Relaxed structures from a DFT study of Cd on Ga's site at the Ga core of the 90° Shockley partial in GaSb (F-43m)

They can include metastable forms and reference structures, such as a clean host or a free molecule. Learned potentials proposed many of the starting structures, and made any amorphous part.

The defect in the dipole's cell (CdGa287Sb288, charge -1), relaxed in r2SCAN:
576
Lattice="21.2393 -21.3152 0.0118 23.7565 21.3152 -0.032 0 0 17.3492" pbc="T T T"
Sb 22.125 -18.21 0.014
Ga 24.603 -17.315 0.012
Sb 24.493 -14.657 0.008
Sb 16.978 -14.639 0.014
Ga 19.489 -13.75 0.015
Ga 26.961 -13.725 0.001
Sb 11.884 -11.092 0.026
Sb 19.447 -11.088 0.012
Sb 26.922 -11.082 -0.002
Ga 21.957 -10.207 0.006
Sb 29.425 -7.564 -0.006
Sb 21.985 -7.547 0.008
Ga 24.492 -6.657 0.002
Ga 31.915 -6.701 0.015
Ga 9.308 -6.61 0.028
Ga 16.985 -6.644 -0.002
Sb 31.964 -4.05 0.015
Sb 24.611 -3.996 0.002
Sb 9.225 -3.947 0.035
Ga 4.122 -3.108 0.009
Ga 27.119 -3.096 -0.006
Sb 20.016 -0.461 -0.004
Ga 1.232 0.447 0.035
Sb 22.855 3.104 -0.006
Sb 38.353 3.065 0.008
Sb 15.526 3.242 -0.007
Ga 25.377 4.012 -0.005
Ga 40.851 4.018 -0.007
Ga 18 4.06 -0.003
Sb 33.099 6.607 0.025
Sb 18.068 6.692 0.001
Sb 25.499 6.669 -0.003
Ga 35.63 7.53 -0.003
Ga 20.549 7.567 -0.005
Ga 28.02 7.551 0.003
Sb 20.571 10.212 0
Sb 28.062 10.213 0
Ga 15.605 11.048 0.023
Ga 23.056 11.108 -0.008
Ga 30.58 11.103 0.016
Sb 23.016 13.763 -0.011
Sb 30.557 13.772 0
Ga 18.049 14.575 -0.016
Ga 25.507 14.654 -0.012
Sb 25.388 17.311 -0.024
Ga 20.397 18.183 -0.016
Sb 3.771 -0.45 0.098
Ga 8.616 0.415 0.08
Ga 33.073 3.914 0.07
Sb 15.579 13.684 0.065
Ga 34.463 -3.26 0.188
Ga 14.946 0.685 0.334
Sb 34.983 -0.681 0.694
Ga 12.666 0.701 1.352
Sb 37.621 -0.653 1.921
Sb 13.254 -3.861 1.964
Sb 11.88 3.188 1.999
Sb 30.625 -11.098 2.142
Ga 13.187 -6.524 2.072
Ga 15.845 -3.047 2.119
Sb 31.102 -0.496 2.122
Sb 23.726 -0.445 2.149
Ga 26.275 0.46 2.092
Ga 42.515 0.471 2.141
Ga 7.042 4.044 2.121
Ga 14.298 4.157 2.127
Ga 9.418 7.59 2.094
Ga 24.113 18.193 2.149
Sb 18.392 -18.193 2.181
Ga 20.884 -17.295 2.184
Sb 20.757 -14.643 2.179
Sb 28.194 -14.63 2.151
Ga 15.662 -13.791 2.183
Ga 23.251 -13.759 2.174
Sb 15.652 -11.105 2.175
Sb 23.204 -11.103 2.171
Ga 33.125 -10.287 2.157
Ga 18.176 -10.203 2.182
Ga 25.693 -10.206 2.17
Ga 10.624 -10.144 2.198
Sb 33.111 -7.661 2.163
Sb 25.715 -7.554 2.169
Sb 18.209 -7.531 2.19
Sb 10.637 -7.449 2.193
Ga 20.737 -6.656 2.178
Ga 28.207 -6.673 2.16
Sb 5.411 -3.977 2.182
Sb 20.863 -3.993 2.185
Sb 28.302 -4.016 2.162
Ga 38 -3.268 2.169
Ga 30.795 -3.153 2.186
Ga 7.911 -3.05 2.236
Ga 23.389 -3.095 2.168
Sb 16.414 -0.426 2.235
Ga 5.092 0.448 2.249
Ga 18.899 0.444 2.193
Sb 4.603 3.094 2.169
Sb 19.151 3.103 2.168
Sb 26.634 3.107 2.151
Ga 36.937 3.865 2.169
Ga 21.643 3.999 2.166
Ga 29.204 3.969 2.16
Sb 29.294 6.643 2.163
Sb 36.887 6.573 2.159
Sb 21.761 6.656 2.164
Sb 14.355 6.766 2.163
Ga 31.84 7.511 2.207
Ga 16.849 7.567 2.171
Ga 24.257 7.56 2.165
Sb 16.853 10.198 2.186
Sb 24.297 10.219 2.165
Sb 31.869 10.204 2.182
Ga 19.328 11.09 2.17
Ga 26.801 11.112 2.166
Sb 19.286 13.736 2.169
Sb 26.775 13.773 2.161
Ga 21.759 14.637 2.161
Ga 29.283 14.675 2.169
Sb 21.645 17.289 2.151
Sb 23.775 20.852 2.161
Ga 35.585 -6.815 2.275
Sb 34.289 3.013 2.293
Sb 35.558 -4.184 2.376
Sb 7.675 -0.377 2.411
Ga 33.548 0.448 2.61
Sb 12.736 -0.316 3.843
Sb 41.228 -0.464 4.246
Ga 29.87 0.45 4.242
Ga 38.655 0.454 4.203
Ga 10.68 4.104 4.213
Sb 10.656 6.734 4.246
Sb 16.975 -14.652 4.344
Sb 24.487 -14.661 4.342
Ga 19.487 -13.76 4.345
Ga 26.965 -13.773 4.334
Sb 19.448 -11.1 4.343
Sb 26.909 -11.126 4.333
Ga 29.388 -10.252 4.318
Ga 21.957 -10.216 4.339
Ga 14.395 -10.14 4.331
Sb 21.988 -7.556 4.338
Sb 29.379 -7.62 4.328
Sb 14.399 -7.449 4.305
Ga 31.878 -6.849 4.332
Ga 24.49 -6.659 4.335
Sb 31.879 -4.232 4.329
Sb 24.609 -4.002 4.33
Ga 19.602 -3.087 4.347
Ga 27.111 -3.106 4.326
Cd 11.96 -2.987 4.263
Sb 27.382 -0.452 4.302
Ga 1.254 0.456 4.33
Sb 15.46 3.131 4.273
Sb 22.864 3.1 4.331
Sb 38.322 3.098 4.322
Sb 8.216 3.209 4.32
Ga 17.938 4.003 4.332
Ga 25.388 4.001 4.323
Ga 40.847 4.005 4.309
Sb 18.043 6.652 4.338
Sb 25.507 6.664 4.327
Ga 20.528 7.539 4.332
Ga 35.63 7.518 4.338
Ga 13.128 7.599 4.332
Ga 28.029 7.552 4.327
Sb 13.116 10.222 4.338
Sb 20.559 10.189 4.333
Sb 28.072 10.22 4.329
Ga 23.043 11.094 4.335
Ga 30.591 11.125 4.34
Sb 23.005 13.75 4.331
Sb 30.589 13.801 4.333
Ga 18.049 14.597 4.347
Ga 25.495 14.64 4.328
Sb 25.373 17.296 4.321
Ga 20.405 18.2 4.315
Sb 22.134 -18.206 4.351
Ga 24.613 -17.311 4.35
Sb 11.883 -11.098 4.357
Ga 16.947 -6.596 4.353
Ga 9.338 -6.514 4.365
Sb 39.212 -4.071 4.363
Sb 17.027 -3.924 4.361
Sb 9.26 -3.841 4.379
Ga 4.102 -3.122 4.356
Sb 3.761 -0.461 4.354
Sb 19.984 -0.44 4.417
Ga 22.531 0.449 4.357
Ga 15.172 0.474 4.381
Sb 30.434 3.066 4.357
Sb 33.093 6.598 4.408
Ga 15.616 11.032 4.365
Sb 15.6 13.659 4.406
Ga 34.288 -3.287 4.541
Ga 33.056 3.903 4.467
Ga 8.814 0.634 4.683
Sb 33.802 -0.693 5.065
Ga 11.118 0.66 5.652
Sb 31.151 -0.668 6.261
Sb 37.665 -0.502 6.435
Ga 42.495 0.455 6.421
Sb 11.82 3.151 6.373
Ga 9.431 7.573 6.435
Sb 18.365 -18.206 6.514
Ga 20.864 -17.31 6.517
Sb 20.744 -14.653 6.517
Sb 28.194 -14.623 6.517
Ga 23.242 -13.771 6.513
Ga 15.709 -13.739 6.511
Sb 15.675 -11.07 6.494
Sb 23.192 -11.114 6.511
Sb 30.63 -11.105 6.483
Ga 33.116 -10.252 6.518
Ga 10.624 -10.154 6.526
Ga 18.197 -10.192 6.508
Ga 25.682 -10.224 6.5
Sb 25.697 -7.573 6.504
Sb 33.106 -7.626 6.528
Sb 10.636 -7.463 6.521
Sb 18.227 -7.53 6.5
Ga 20.751 -6.656 6.505
Ga 28.188 -6.71 6.499
Ga 13.186 -6.55 6.527
Sb 28.252 -4.066 6.501
Sb 5.376 -4.016 6.535
Sb 20.876 -3.998 6.497
Ga 30.741 -3.269 6.477
Ga 37.959 -3.167 6.51
Ga 7.859 -3.083 6.521
Ga 23.401 -3.101 6.5
Sb 23.75 -0.453 6.513
Ga 26.256 0.478 6.493
Sb 4.603 3.108 6.509
Sb 19.126 3.088 6.504
Sb 26.615 3.121 6.503
Ga 14.305 4.008 6.457
Ga 21.633 3.984 6.497
Ga 29.165 4.007 6.497
Ga 37.042 3.994 6.528
Ga 7.054 4.055 6.514
Sb 21.753 6.645 6.501
Sb 14.33 6.658 6.481
Sb 29.279 6.669 6.506
Sb 36.953 6.661 6.504
Ga 16.815 7.527 6.508
Ga 24.254 7.542 6.497
Ga 31.817 7.548 6.544
Sb 16.84 10.168 6.532
Sb 24.292 10.202 6.5
Sb 31.859 10.227 6.517
Ga 19.321 11.059 6.503
Ga 26.796 11.09 6.5
Sb 19.294 13.704 6.501
Sb 26.761 13.75 6.498
Ga 21.757 14.642 6.498
Ga 29.265 14.642 6.497
Sb 21.648 17.3 6.49
Ga 24.12 18.204 6.491
Sb 23.802 20.867 6.465
Ga 35.592 -6.803 6.579
Sb 35.564 -4.172 6.648
Sb 13.252 -3.893 6.551
Ga 15.804 -3.02 6.583
Sb 7.343 -0.449 6.607
Ga 4.871 0.446 6.558
Ga 18.668 0.445 6.58
Sb 34.522 3.065 6.637
Sb 16.072 -0.351 6.725
Ga 35.238 0.493 6.944
Sb 11.091 -0.425 8.173
Ga 30.134 0.452 8.544
Ga 11.738 -3.023 8.567
Sb 27.55 -0.456 8.594
Sb 41.386 -0.467 8.628
Ga 38.903 0.437 8.556
Sb 30.472 3.094 8.636
Ga 10.689 4.095 8.556
Sb 10.647 6.72 8.607
Ga 13.132 7.556 8.645
Sb 22.125 -18.21 8.688
Ga 24.604 -17.315 8.685
Sb 24.494 -14.657 8.681
Sb 16.978 -14.638 8.685
Ga 19.489 -13.75 8.688
Ga 26.961 -13.726 8.673
Sb 11.883 -11.095 8.697
Sb 19.447 -11.088 8.683
Sb 26.922 -11.083 8.671
Ga 14.415 -10.208 8.681
Ga 21.956 -10.207 8.679
Ga 29.412 -10.21 8.651
Sb 29.425 -7.564 8.667
Sb 14.455 -7.542 8.655
Sb 21.985 -7.547 8.68
Ga 24.491 -6.657 8.676
Ga 31.915 -6.702 8.689
Ga 9.307 -6.615 8.691
Ga 16.987 -6.647 8.679
Sb 31.964 -4.051 8.688
Sb 39.202 -4.1 8.656
Sb 9.217 -3.952 8.69
Sb 17.127 -3.985 8.679
Sb 24.61 -3.996 8.674
Ga 4.118 -3.108 8.711
Ga 19.669 -3.111 8.683
Ga 27.119 -3.096 8.666
Sb 20.012 -0.461 8.674
Ga 1.234 0.447 8.711
Ga 8.623 0.414 8.74
Ga 22.522 0.455 8.658
Sb 8.278 3.097 8.654
Sb 22.854 3.103 8.671
Sb 38.353 3.065 8.681
Sb 15.516 3.232 8.669
Ga 33.073 3.914 8.745
Ga 25.376 4.011 8.671
Ga 40.851 4.018 8.665
Ga 17.993 4.052 8.671
Sb 33.099 6.606 8.7
Sb 18.063 6.685 8.677
Sb 25.498 6.668 8.673
Ga 28.019 7.549 8.678
Ga 35.63 7.528 8.672
Ga 20.546 7.562 8.67
Sb 13.122 10.184 8.656
Sb 20.568 10.209 8.677
Sb 28.06 10.212 8.675
Ga 15.605 11.046 8.699
Ga 23.053 11.106 8.669
Ga 30.579 11.101 8.689
Sb 15.579 13.683 8.741
Sb 23.014 13.761 8.668
Sb 30.555 13.769 8.674
Ga 18.049 14.574 8.66
Ga 25.505 14.653 8.668
Sb 25.385 17.309 8.668
Ga 20.397 18.183 8.661
Sb 3.773 -0.449 8.772
Ga 34.463 -3.26 8.861
Ga 14.953 0.668 9.002
Sb 34.983 -0.681 9.367
Ga 12.659 0.652 10
Sb 37.62 -0.653 10.595
Sb 13.23 -3.864 10.699
Sb 11.879 3.148 10.69
Sb 28.193 -14.629 10.825
Ga 23.252 -13.76 10.846
Sb 23.205 -11.104 10.843
Sb 30.624 -11.097 10.817
Ga 33.123 -10.287 10.832
Ga 25.694 -10.208 10.843
Sb 33.11 -7.661 10.838
Sb 25.716 -7.555 10.841
Ga 28.207 -6.671 10.833
Ga 13.182 -6.552 10.773
Sb 28.303 -4.015 10.834
Ga 37.998 -3.268 10.842
Ga 15.862 -3.052 10.818
Ga 23.4 -3.095 10.844
Sb 31.103 -0.496 10.796
Sb 23.731 -0.445 10.824
Ga 26.279 0.461 10.767
Ga 42.515 0.47 10.816
Sb 4.602 3.095 10.843
Sb 19.146 3.1 10.843
Sb 26.637 3.108 10.826
Ga 36.937 3.862 10.844
Ga 7.04 4.045 10.791
Ga 21.641 3.998 10.842
Ga 29.206 3.971 10.835
Ga 14.288 4.142 10.803
Sb 29.296 6.645 10.838
Sb 36.888 6.57 10.833
Sb 21.76 6.655 10.84
Sb 14.349 6.753 10.84
Ga 9.417 7.592 10.769
Ga 16.843 7.557 10.847
Ga 24.257 7.562 10.841
Sb 24.3 10.221 10.841
Ga 19.324 11.085 10.845
Ga 26.806 11.117 10.841
Sb 19.283 13.731 10.845
Sb 26.784 13.779 10.838
Ga 21.756 14.634 10.837
Ga 29.295 14.684 10.845
Sb 21.64 17.287 10.83
Ga 24.107 18.192 10.832
Sb 23.775 20.851 10.835
Sb 18.393 -18.195 10.854
Ga 20.885 -17.296 10.857
Sb 20.758 -14.644 10.851
Ga 15.665 -13.803 10.86
Sb 15.66 -11.12 10.854
Ga 10.627 -10.157 10.87
Ga 18.182 -10.21 10.858
Sb 10.638 -7.462 10.857
Sb 18.218 -7.538 10.864
Ga 35.583 -6.815 10.95
Ga 20.745 -6.661 10.854
Sb 5.455 -3.967 10.873
Sb 20.879 -3.997 10.862
Ga 30.796 -3.153 10.859
Ga 7.971 -3.028 10.904
Sb 16.411 -0.433 10.913
Ga 5.095 0.45 10.922
Ga 18.902 0.442 10.873
Ga 31.841 7.51 10.882
Sb 16.849 10.19 10.862
Sb 31.87 10.204 10.855
Sb 35.556 -4.184 11.049
Sb 34.289 3.011 10.967
Sb 7.687 -0.362 11.082
Ga 33.548 0.447 11.285
Sb 12.668 -0.382 12.541
Ga 12.093 -2.982 12.908
Sb 41.226 -0.464 12.92
Ga 29.873 0.451 12.917
Ga 38.653 0.452 12.878
Sb 15.435 3.097 12.948
Ga 10.678 4.101 12.889
Sb 10.655 6.732 12.92
Sb 22.134 -18.206 13.025
Ga 24.612 -17.31 13.025
Sb 16.979 -14.662 13.019
Sb 24.485 -14.66 13.017
Ga 19.49 -13.765 13.019
Ga 26.964 -13.773 13.008
Sb 11.885 -11.104 13.033
Sb 19.454 -11.105 13.018
Sb 26.908 -11.126 13.008
Ga 14.401 -10.161 13.007
Ga 21.962 -10.22 13.014
Ga 29.385 -10.247 12.99
Sb 21.995 -7.561 13.014
Sb 29.377 -7.616 13.002
Sb 14.415 -7.469 12.981
Ga 31.877 -6.848 13.006
Ga 24.496 -6.66 13.009
Ga 16.962 -6.608 13.029
Ga 9.395 -6.496 13.037
Sb 31.879 -4.231 13.004
Sb 39.207 -4.072 13.037
Sb 24.619 -4.004 13.005
Sb 17.053 -3.935 13.04
Sb 9.417 -3.787 13.04
Ga 4.117 -3.12 13.03
Ga 19.626 -3.088 13.023
Ga 27.119 -3.106 13.001
Sb 3.764 -0.46 13.026
Sb 27.386 -0.451 12.977
Ga 1.255 0.456 13.003
Ga 22.539 0.452 13.032
Sb 22.869 3.104 13.005
Sb 30.435 3.067 13.032
Sb 38.322 3.096 12.997
Sb 8.211 3.22 12.996
Ga 17.921 3.98 13.006
Ga 25.393 4.008 12.997
Ga 40.849 3.998 12.984
Sb 18.033 6.635 13.013
Sb 25.515 6.672 13.002
Ga 20.52 7.53 13.007
Ga 35.633 7.512 13.013
Ga 13.126 7.598 13.006
Ga 28.038 7.565 13.002
Sb 13.114 10.221 13.012
Sb 20.556 10.183 13.008
Sb 28.088 10.238 13.004
Ga 15.614 11.03 13.039
Ga 23.041 11.092 13.009
Ga 30.612 11.15 13.015
Sb 23.007 13.749 13.005
Sb 30.622 13.837 13.007
Ga 18.047 14.595 13.022
Ga 25.498 14.642 13.003
Sb 25.384 17.297 12.996
Ga 20.398 18.199 12.991
Sb 19.992 -0.44 13.094
Ga 15.153 0.423 13.062
Ga 33.057 3.902 13.142
Sb 33.094 6.597 13.083
Sb 15.597 13.657 13.08
Ga 34.288 -3.287 13.215
Ga 8.799 0.651 13.363
Sb 33.803 -0.693 13.739
Ga 11.079 0.64 14.38
Sb 31.152 -0.667 14.936
Sb 11.821 3.14 15.041
Sb 13.221 -3.863 15.149
Sb 37.665 -0.502 15.111
Ga 42.495 0.454 15.095
Ga 14.306 4.003 15.134
Ga 9.426 7.582 15.104
Sb 23.801 20.867 15.138
Sb 18.366 -18.208 15.191
Ga 20.865 -17.311 15.193
Sb 20.745 -14.655 15.194
Sb 28.192 -14.619 15.192
Ga 23.242 -13.772 15.19
Ga 15.713 -13.75 15.184
Sb 15.683 -11.084 15.166
Sb 23.194 -11.115 15.188
Sb 30.627 -11.098 15.154
Ga 33.114 -10.251 15.192
Ga 10.628 -10.161 15.202
Ga 18.202 -10.198 15.182
Ga 25.683 -10.224 15.175
Sb 25.698 -7.574 15.181
Sb 33.105 -7.624 15.203
Sb 10.638 -7.467 15.205
Sb 18.236 -7.537 15.178
Ga 20.759 -6.659 15.179
Ga 28.189 -6.709 15.175
Ga 13.179 -6.554 15.172
Sb 28.254 -4.066 15.178
Sb 5.43 -4.002 15.19
Sb 20.891 -4.002 15.171
Ga 30.742 -3.268 15.153
Ga 37.956 -3.167 15.186
Ga 7.933 -3.057 15.196
Ga 23.413 -3.102 15.173
Ga 15.816 -3.008 15.234
Sb 23.756 -0.453 15.187
Ga 4.864 0.446 15.234
Ga 26.261 0.48 15.166
Sb 4.602 3.109 15.185
Sb 19.126 3.09 15.179
Sb 26.618 3.123 15.177
Ga 21.634 3.986 15.17
Ga 29.168 4.009 15.171
Ga 37.042 3.992 15.203
Ga 7.051 4.059 15.195
Sb 21.756 6.647 15.174
Sb 14.327 6.653 15.153
Sb 29.281 6.673 15.181
Sb 36.954 6.659 15.18
Ga 16.813 7.523 15.182
Ga 24.257 7.547 15.171
Ga 31.819 7.551 15.218
Sb 16.838 10.165 15.205
Sb 24.298 10.207 15.174
Sb 31.862 10.231 15.193
Ga 19.32 11.057 15.176
Ga 26.803 11.098 15.173
Sb 19.292 13.703 15.174
Sb 26.773 13.759 15.169
Ga 21.756 14.642 15.17
Ga 29.281 14.655 15.17
Sb 21.645 17.3 15.161
Ga 24.116 18.204 15.158
Ga 35.591 -6.802 15.253
Sb 35.562 -4.171 15.323
Sb 7.344 -0.439 15.289
Ga 18.675 0.447 15.254
Sb 34.522 3.065 15.312
Sb 16.073 -0.345 15.41
Ga 35.238 0.492 15.62
Sb 11.095 -0.415 16.89
Ga 11.746 -3.016 17.232
Ga 38.903 0.438 17.231
Ga 30.135 0.452 17.219
Ga 10.685 4.108 17.217
Ga 14.415 -10.203 17.336
Ga 29.411 -10.209 17.327
Sb 14.453 -7.534 17.311
Sb 39.202 -4.1 17.329
Sb 17.124 -3.982 17.341
Ga 19.667 -3.11 17.341
Sb 27.55 -0.455 17.27
Sb 41.386 -0.467 17.302
Ga 22.524 0.456 17.329
Sb 8.278 3.099 17.332
Sb 30.472 3.094 17.311
Sb 10.643 6.731 17.271
Ga 13.131 7.558 17.318
Sb 13.122 10.185 17.328
